DFT results

Q: What does r2SCAN give for a near-interface O dangling bond (one Si back-bond) in the SiO₂/Si(110) system (5.7 Å into the amorphous SiO2 from interface 1, total charge 0, reaction: O-H → bare O + H on a nearby anion) (remark: one path at one site in one model; only H's modes are counted; not checked against measurements)?
A: The zero-point energy of the transition state minus that of the reactant state, with hydrogen is -0.101 eV, the ZPE correction to E_a,fwd with D in place of H is -0.071 eV, the ΔE_ZPE,rev (H) is -0.112 eV, the zero-point shift of the backward barrier, ²H is -0.079 eV, the zero-point energy correction to the reaction energy, with hydrogen is 0.011 eV and the reaction-energy shift from zero-point motion for ²H is 0.008 eV.

Q: What does r2SCAN give for a near-interface O vacancy in polar-face SiO₂/4H-SiC interface model 3 (0.6 Å into the amorphous SiO2 from interface 1, the Si face, (0001), of 4H-SiC against SiO2, total charge 0, reaction: Si-Si + H2 → Si-H + H-Si) (remark: one path at one site in one model; only H's modes are counted; not checked against measurements)?
A: The zero-point energy of the transition state minus that of the reactant state, with hydrogen is 0.047 eV, the ZPE correction to E_a,fwd with D in place of H is 0.033 eV, the ΔE_ZPE,rev (H) is -0.133 eV, the zero-point shift of the backward barrier, ²H is -0.094 eV, the zero-point energy correction to the reaction energy, with hydrogen is 0.180 eV and the reaction-energy shift from zero-point motion for ²H is 0.127 eV.

Task: estimate the r2SCAN result for Si• with Ge, O and Si back bonds near the interface of HfO₂/SiO₂ on Si₀.₅Ge₀.₅(001) coherently strained to Si (0.7 Å into the Si0.5Ge0.5 from interface 1, the upper (001) face of Si0.5Ge0.5 against SiO2, total charge +1, reaction: Si-H + H on an anion → bare Si + H2) (remark: one path at one site in one model; only H's modes are counted, with one too many at the saddle; the same calculation in HSE06 missed its lab check).
Answer: zero-point energy of the transition state minus that of the reactant state, with hydrogen -0.098 eV, ZPE correction to E_a,fwd with D in place of H -0.069 eV, ΔE_ZPE,rev (H) 0.063 eV, zero-point shift of the backward barrier, ²H 0.044 eV, zero-point energy correction to the reaction energy, with hydrogen -0.161 eV and reaction-energy shift from zero-point motion for ²H -0.114 eV

Q: What does r2SCAN give for a Si dangling bond back-bonded to three N atoms near the interface of Si₃N₄ on the polar faces of Al₀.₂₅Ga₀.₇₅N (5.1 Å into the amorphous Si3N4 from interface 2, the N face, (000-1), of Al0.25Ga0.75N against Si3N4, total charge 0, reaction: among the atoms of Si-H + NH3, a step that breaks Si-H, Si-H and N-H and forms Si-H, Si-H and H-N) (remark: one path at one site in one model; a more direct path may be much lower; only H's modes are counted, with one too many at the saddle; not checked against measurements)?
A: The zero-point energy of the transition state minus that of the reactant state, with hydrogen is -0.088 eV, the ZPE correction to E_a,fwd with D in place of H is -0.062 eV, the ΔE_ZPE,rev (H) is -0.088 eV, the zero-point shift of the backward barrier, ²H is -0.062 eV, the zero-point energy correction to the reaction energy, with hydrogen is 0.000 eV and the reaction-energy shift from zero-point motion for ²H is 0.000 eV.

Q: What does r2SCAN give for a near-interface Ge dangling-bond defect backed by one Ge and two O in GeO₂ on Ge(001) (model 2) (1.1 Å into the amorphous GeO2 from interface 1, total charge 0, reaction: Ge-H → H in one of that atom's back bonds) (remark: one path at one site in one model; the bonds that change differ from those named; only H's modes are counted; not checked against measurements)?
A: The zero-point energy of the transition state minus that of the reactant state, with hydrogen is -0.051 eV, the ZPE correction to E_a,fwd with D in place of H is -0.036 eV, the ΔE_ZPE,rev (H) is -0.032 eV, the zero-point shift of the backward barrier, ²H is -0.022 eV, the zero-point energy correction to the reaction energy, with hydrogen is -0.020 eV and the reaction-energy shift from zero-point motion for ²H is -0.014 eV.

Q: What does r2SCAN give for an As dangling bond (backed by two Ga and one As) near the interface of Al2O3 on As-terminated GaAs(001) (1.2 Å into the GaAs from interface 1, the upper As-terminated (001) face of GaAs against Al2O3, total charge +1, reaction: As-H → bare As + H in a nearby bond) (remark: one path at one site in one model; a route with other bond changes is lower; the bonds that change differ from those named; more than one step, with one saddle converged; only H's modes are counted; not checked against measurements)?
A: The zero-point energy of the transition state minus that of the reactant state, with hydrogen is -0.111 eV, the ZPE correction to E_a,fwd with D in place of H is -0.079 eV, the ΔE_ZPE,rev (H) is -0.112 eV, the zero-point shift of the backward barrier, ²H is -0.079 eV, the zero-point energy correction to the reaction energy, with hydrogen is 0.001 eV and the reaction-energy shift from zero-point motion for ²H is 0.000 eV.

Task: estimate the r2SCAN result for oxygen vacancy near the Al₂O₃/In₀.₅Ga₀.₅As(110) interface (0.3 Å into the amorphous Al2O3 from interface 1, the upper (110) face of In0.5Ga0.5As against Al2O3, total charge +1, reaction: H in the O vacancy → the vacancy + H on a nearby anion) (remark: one path at one site in one model; may include a change elsewhere in the stack; more than one step, with one saddle converged; the products have a lower arrangement; only H's modes are counted; not checked against measurements).
Answer: zero-point energy of the transition state minus that of the reactant state, with hydrogen -0.090 eV, ZPE correction to E_a,fwd with D in place of H -0.063 eV, ΔE_ZPE,rev (H) -0.121 eV, zero-point shift of the backward barrier, ²H -0.085 eV, zero-point energy correction to the reaction energy, with hydrogen 0.031 eV and reaction-energy shift from zero-point motion for ²H 0.022 eV

Q: What does r2SCAN give for an In dangling bond with two As and two O back-bonds close to the interface between Al₂O₃ and the In-terminated InAs(001) surface (1.0 Å into the InAs from interface 1, the upper cation-terminated (001) face of InAs against Al2O3, total charge 0, reaction: In• + HF → In-F + H) (remark: one path at one site in one model; the released atom ends up bonded, not free; an end point may not be fully relaxed; may include a change elsewhere in the stack; the path dips below its start; the reactants have a lower arrangement; a carrier stays in the bands, so the reacting atoms have another charge; only H's modes are counted; not checked against measurements)?
A: The zero-point energy of the transition state minus that of the reactant state, with hydrogen is -0.140 eV, the ZPE correction to E_a,fwd with D in place of H is -0.099 eV, the ΔE_ZPE,rev (H) is -0.072 eV, the zero-point shift of the backward barrier, ²H is -0.051 eV, the zero-point energy correction to the reaction energy, with hydrogen is -0.068 eV and the reaction-energy shift from zero-point motion for ²H is -0.048 eV.